Compound & Space group & System & Functional & Remark & Result \\
\hline
($\bar{1}$11) surface of monoclinic HfO$_2$, originally clean, then dosed with 0.8 HBr per nm² & - & recoil ejection of OH from the surface, whole OH group kicked along the outward surface normal, 2 O–Hf bonds to the surface, group's O atom 1.11 Å below the topmost atom, 1.31 nm² cell, 0 K & RPBE on r2SCAN geometries & not checked against measurements & frozen-atom removal energy (to take neutral OH far away with every atom frozen) 5.83 eV \\
amorphous In-Ga-Zn-O (In:Ga:Zn = 10:1:1) & - & Zn atom (bonded to 4 O; 3.96 Å from the defect) at interstitial H (charge -1; as H on metal; nearest metals In at 1.8 Å, Zn at 2.2 Å, In at 2.8 Å, In at 3.2 Å and In at 3.2 Å) & r²SCAN & not checked against measurements; a learned potential made the glass; usually not the lowest form at this charge; includes a lasting rearrangement of the glass; without the cell's charged background, about 0.2 eV higher per unit of positive charge; with the core hole its sign may differ & initial-state Zn 1s binding-energy shift (relative to its element's mean in the defect-free film) -0.34 eV; initial-state Zn 1s binding-energy shift (relative to the same atom without the defect) -0.04 eV \\
BN & F-43m & O on N's site next to Si on B's site, charge 0, Cs symmetry & PBEsol at r2SCAN's lattice & - & mean distance from O to 2 B neighbours (for the defect's O) 1.436 Å; bond length Si-O (at the defect) 1.693 Å \\
Si-C bond scission in Si(OH)$_2$F-CH$_3$ (low-k SiCOH cluster model) by aqueous F⁻ in the presence of NH$_4$⁺ & - & explicit solvation by 3 extra waters, 1 molar etchant in preassociated form, associative channel & ωB97M-V/SMD//B3LYP-D4 & this method missed its lab check & Gibbs energy of the reactant complex relative to the separated reactants (25 °C) 11.3 kJ/mol; Gibbs energy of the first transition state relative to the separated reactants (Si-F forms, 25 °C) 33.1 kJ/mol; Gibbs energy of the intermediate relative to the separated reactants (adduct, 25 °C) 18.7 kJ/mol; Gibbs energy of the second transition state relative to the separated reactants (Si-C breaks and H transfer, 25 °C) 169.0 kJ/mol; Gibbs energy of the product complex relative to the separated reactants (25 °C) -87.0 kJ/mol \\
HfO$_2$ in the antipolar Pbca structure, dual-substituted on the cation sublattice with 6.25% Ca and 12.5% Nb & - & no applied stress, one SQS realization with cell contents Hf$_{26}$Nb$_4$Ca$_2$O$_{64}$ & DFT-LDA & not checked against measurements & energy relative to the polar Pca21 phase -16.2 meV per formula unit \\
rutile GeO$_2$ & P4$_2$/mnm, no. 136 & Y substituting for Ge, net spin moment: 1 μB for charge 0, 0 μB for charge -1 & HSE & such values missed their lab check & effective phonon energy (charge 0, along the 0/-1 configuration coordinate) 26 meV; relaxation energy (charge -1, from the geometry of charge 0) 1.34 eV; Huang Rhys factor (charge -1, from the geometry of charge 0) 36; effective phonon energy (charge -1, along the 0/-1 configuration coordinate) 31 meV; emission width at 0 K (electron capture at charge 0) 0.58 eV \\
ZrSSe monolayer (S-Zr-Se from the bottom) on PtSe$_2$, the upper layer displaced by 1/6 of the long diagonal of the cell relative to AbC CaB stacking & - & heterostructure strained to a common lattice, labels start at the bottom plane, capital letters mark anions, AbC AbC stacking sits at 1/3 & r2SCAN+rVV10 & not checked against measurements & energy relative to AbC AbC stacking 56.72 meV per unit cell; interlayer spacing between the facing atomic planes 3.397 Å; electrostatic potential step (vacuum above minus below) -129.8 mV \\
a-InGaZnO$_4$ with 6.9 surface OH sites per nm² & - & band of the O-H stretch of OH bonded to Ga (one mode per cell) at the reacting site before the step O-H* + Si(OEt)4 → O-Si(OEt)3* + EtOH, simulation cell of 1.2 nm² & rev-vdW-DF2 & not checked against measurements; one small patch, and a learned potential made the glass & infrared intensity (per cell, field normal to the surface) 3.6 km/mol \\
gaseous ZnHF & - & name: fluorohydridozinc & binary-encounter-Bethe (BEB) theory on Hartree-Fock orbitals with an ωB97M-V threshold & this method missed its lab check & peak total electron-impact ionization cross section 4.05 Å² \\
cubic diamond (C) & - & O substitutional adjacent to an O substitutional, charge -1, Cs but nearly C2h symmetry & RPBE at r2SCAN's lattice & - & mean distance from O to 2 C neighbours (for the defect's O with the shorter distance to its nearest C) 1.388 Å; mean distance from O to 2 C neighbours (for the defect's O with the longer distance to its nearest C) 1.388 Å \\
paratellurite (TeO$_2$) & - & Sr substituting for Te, chemical potentials referenced to the elemental phases & rev-vdW-DF2 with HSE06 band edges & not converged with the cell's size; not checked against measurements & formation energy with Fermi level in mid gap -4.46 eV; most stable charge with Fermi level in mid gap -2 e \\
near-interface carbon interstitial in SiO$_2$/4H-SiC(1$\bar{1}$00) & - & 1.2 Å past interface 2 into the amorphous SiO$_2$, for q = +2 bound to 1 C + 3 Si, for q = -2 bound to 4 Si & HSE & one site in one model; the defect moves or rebonds away from this site & net spin moment (charge state +1) 1 μB; length of the C atom's shortest bond, to Si (charge state +1) 1.837 Å; intrinsic atomic orbital (IAO) charge of the C atom (charge state +1) -1.11 e; largest Hirshfeld spin of one atom, on C (charge state +1) 0.57 μB \\
Ge vacancy defect near the (001) Ge/Al$_2$O$_3$ interface & - & 0.6 Å into the Ge from interface 1, the upper (001) face of Ge against Al2O3, at a site bonded to 2 Ge + 2 O & HSE & one site in one model; includes a wider rearrangement of the stack; the carrier is trapped on other atoms nearby; its rebonding leaves an atom further out short of a bond; not converged with the cell's size; this method missed its lab check & transition level above valence band of Ge (-1/-2) 0.33 eV; transition level below conduction band of Ge (-1/-2) 0.33 eV; transition level above valence band of amorphous Al2O3 (-1/-2) 2.61 eV; transition level below conduction band of amorphous Al2O3 (-1/-2) 2.83 eV \\
Ni$_2$Al$_3$ & P$\bar{3}$m1, no. 164 & Fe substituting for Ni & optB86b-vdW on r2SCAN geometries & - & magnetic moment of Fe 0 μB \\
non-crystalline In-Ga oxide of metal composition In:Ga = 1:5 & - & Ga atom (neighbours O at 1.79, 1.85, 1.86 and 1.96 Å; nearest metal Ga at 2.90 Å; 1.8 Å from the defect) at an O vacancy (charge +2; the missing O was bonded to 3 Ga; nearest metals Ga at 1.8 Å, Ga at 2.0 Å, Ga at 2.3 Å, Ga at 2.5 Å and Ga at 3.2 Å) & HSE06 on r2SCAN geometries & such values missed their lab check; a learned potential made the glass; includes a lasting rearrangement of the glass & quadrupole coupling C_Q of ⁷¹Ga -25.5 MHz; field-gradient asymmetry η 0.63 \\
gas-phase protolysis Co(acac)2 + H2O2 → Co(acac)(OOH) + Hacac & - & Hacac: acetylacetone (enol), acac: acetylacetonate & collision-limit rate theory on ωB97M-V//ωB97X-D3(BJ) & this method missed its lab check on rates; no saddle was found, and the real rate may be far lower & log10 of an upper bound on the reaction probability per collision (100 °C, high-pressure limit) -12.3; log10 of an upper bound on the reaction probability per collision (200 °C, high-pressure limit) -9.3; log10 of an upper bound on the reaction probability per collision (300 °C, high-pressure limit) -7.3; log10 of an upper bound on the reaction probability per collision (400 °C, high-pressure limit) -5.9 \\
Ti$_5$Si$_3$ & P6$_3$/mcm, no. 193 & boron trapped by the titanium vacancy, the lowest of the inequivalent Ti sites, B next to 1 Si and 8 Ti, one Si atom moved from its own site to a site of Ti, including the vacancy's formation, B taken from B2H6 with release of H2, removed Ti referred to the pure element & r2SCAN+rVV10 on rescaled r2SCAN geometries & not checked against measurements; a site further from the vacancy may bind it more & solution energy (without zero-point energy) 2.91 eV; solution energy (with zero-point energy from r2SCAN) 2.54 eV \\
Ge(111) surface with each topmost Ge atom bonded to one H atom & - & etch step (*Ge)GeF3 → *GeF + GeF2(g) (GeF2 leaving; once the site has reacted with 2 HF), in-plane cell area of 1.25 nm² & rev-vdW-DF2//r2SCAN+rVV10 & r2SCAN+rVV10 missed its lab check on barriers & activation barrier 0.70 eV; overall barrier (largest rise from any state to a later one, desorption included) 0.73 eV \\
α-cristobalite SiO2(101) with 4.9 single silanols per nm² & - & reaction O-H* + Si3H8 → O-SiH2(SiH3)* + SiH4 (first ligand exchange), 1.63 nm² cell & transition-state theory on rev-vdW-DF2//r2SCAN+rVV10 & r2SCAN+rVV10 missed its lab check on barriers & log10 of the rate of crossing the barrier in s⁻¹ (from the gas at 1 Torr, per free site, 100 °C) -16.8; log10 of the rate of crossing the barrier in s⁻¹ (from the gas at 1 Torr, per free site, 200 °C) -13.2; log10 of the rate of crossing the barrier in s⁻¹ (from the gas at 1 Torr, per free site, 300 °C) -10.8; log10 of the rate of crossing the barrier in s⁻¹ (from the gas at 1 Torr, per free site, 400 °C) -9.1; log10 of the rate constant of crossing the barrier in s⁻¹ (from the adsorbed state, 100 °C) -11.0; log10 of the rate constant of crossing the barrier in s⁻¹ (from the adsorbed state, 200 °C) -6.3 \\
HfSiO$_4$ & I4$_1$/amd, no. 141 & Al substituting for Si adjacent to a H interstitial, most stable geometry for each charge state & HSE & the pair may not be bound; not checked against measurements & change in formation energy at a hydrostatic volume change of -1.5% (charge -2, Fermi level at the valence band top) 194 meV; change in formation energy at a hydrostatic volume change of +1.5% (charge -2, Fermi level at the valence band top) -200 meV; change in formation energy at -2% biaxial strain in the (001) plane (charge -2, Fermi level at the valence band top) 74 meV; change in formation energy at +2% biaxial strain in the (001) plane (charge -2, Fermi level at the valence band top) -92 meV; change in formation energy at -1% strain under uniaxial stress along [100] in the most favourable orientation (charge -2, Fermi level at the valence band top) 5 meV; change in formation energy at +1% strain under uniaxial stress along [100] in the most favourable orientation (charge -2, Fermi level at the valence band top) -34 meV \\
ZnSnO$_3$ in the amorphous state & - & reaction Zn-O + HF → Zn-F + H-O of one molecule with one Zn-O bond, avg. over 3 typical bond sites & r2SCAN on r2SCAN+rVV10 geometries & the same calculation in r2SCAN+rVV10 missed its lab check on reaction energies; a learned potential made the glass; the search is unsure in glasses with a metal; many such bonds gave no path; at some sites the attacked bond doesn't fully break; at some sites it includes a lasting rearrangement of the glass & reaction energy (from the free gas and the empty glass, negative if favourable) 0.06 eV \\
O$_3$ adsorbed on a bare ZrN(100) slab & - & coverage 0.73 per nm², reacted: split into 3 × O (on Zr), 2 O-O bonds opened & rev-vdW-DF2 & the same calculation in r2SCAN+rVV10 missed its lab check; other products may be lower & reactive adsorption energy from the gas (negative if exothermic) -11.61 eV \\
Pt$_2$Al$_3$ & P$\bar{3}$m1, no. 164 & isolated [10$\bar{1}$0] nanowire with a diameter of 0.75 nm, made, modeled as a periodic Al$_{12}$Pt$_8$ cell of 20 atoms & RPBE on rescaled r2SCAN geometries & not checked against measurements; partly reconstructed from the ideal cut; a lower structure may have been missed & excess energy over the bulk crystal (0 K) 0.815 eV/atom; excess energy per nominal surface area (0 K) 1.49 J/m² \\
layered hexagonal AlN alloyed with Mg and Zr (16.7% and 16.7% of the cation sublattice, respectively), flat layers imposed & - & ε$_{xx}$ = ε$_{yy}$ = -2% referred to the wurtzite phase's (0001) plane, one SQS realization, Al$_{32}$Mg$_8$Zr$_8$N$_{48}$ & r2SCAN+rVV10 & not checked against measurements & energy relative to the wurtzite film 395.8 meV per formula unit \\